r2SCAN meta-GGA gives P substituting for Si at the (112)[1-10] symmetric tilt grain boundary in C11b MoSi2 (one solute atom per 0.82 nm²) (remark: not checked against measurements; the solute relaxes over 1 Å off that site) an energy of the solute at its most stable segregation site minus that on a substitutional site in bulk MoSi2 of -0.78 eV.